r2SCAN+rVV10 gives Rb<sub>6</sub>H<sub>4</sub>S (Cmcm, No. 63) a formation energy per atom of -0.51 eV atom⁻¹.
r2SCAN meta-GGA gives CuMgP2O7 (C2) an E<sub>hull</sub> of 22 meV/atom, an E<sub>coh</sub> of 5.21 eV atom⁻¹ and a ρ<sub>calc</sub> of 3.69 g/cc.
r2SCAN meta-GGA predicts that LaNiPN (P4/nmm) has an orbital-resolved DOS at E<sub>F</sub> for La 5d (eV⁻¹ per La atom) of 0.31, an orbital-resolved DOS at E<sub>F</sub> for La 4f (eV⁻¹ per La atom) of 0.094, an orbital-resolved DOS at E<sub>F</sub> for Ni 3d (eV⁻¹ per Ni atom) of 0.52, an orbital-resolved DOS at E<sub>F</sub> for P 3p (eV⁻¹ per P atom) of 0.23 and an orbital-resolved DOS at E<sub>F</sub> for N 2p (eV⁻¹ per N atom) of 0.11.
r2SCAN meta-GGA predicts that Mg<sub>2</sub>ZrIr<sub>3</sub> (Cmmm, No. 65) has an orbital-resolved DOS at E<sub>F</sub> for Zr 4d (eV⁻¹ per Zr atom) of 0.22 and an orbital-resolved DOS at E<sub>F</sub> for Ir 5d (eV⁻¹ per Ir atom) of 0.24.